Computed values

Rh (Fm-3m), (301) surface, unreconstructed, vicinal to (100)
functional: r2SCAN+rVV10 on rescaled PBEsol geometries
remark: not checked against measurements
surface formation energy: 3.18 J/m^2

substrate-free ultrathin film of anatase-type TiO<sub>2</sub> (parent space group I41/amd, (110) orientation, 18 cation layers), bare
functional: r2SCAN+rVV10
remark: not checked against measurements
surface formation energy (mean of both faces): 1.52 J/m^2
absolute difference in E<sub>vac</sub> between the top and bottom surfaces: 0.00 eV

antipolar Pbca HfO<sub>2</sub> (100) slab in vacuum (6 cation layers), indexed on a 10.0 × 5.2 × 5.0 Å cell, with 2 H2O taken up on each face per 26 Å² cell
functional: PBEsol on r2SCAN+rVV10 geometries
remark: the same calculation in r2SCAN+rVV10 missed its lab check
surface formation energy (mean of both faces, relative to the crystal and free H2O at 0 K): -0.15 J/m^2
integral adsorption energy per H<sub>2</sub>O, starting from the uncovered film (negative for exothermic uptake): -1.726 eV

m-ZrO<sub>2</sub> (-101) slab in vacuum (P21/c, 8 cation layers), with 3 HF taken up on each face per 35 Å² cell
functional: r2SCAN on r2SCAN+rVV10 geometries
remark: not checked against measurements
surface formation energy (mean of both faces, relative to the crystal and free HF at 0 K): -1.06 J/m^2
relative energy ΔE taking the bulk m-phase (P21/c) and isolated HF at 0 K as zero: -291.4 meV per cation
integral adsorption energy per HF, starting from the uncovered film (negative for exothermic uptake): -1.856 eV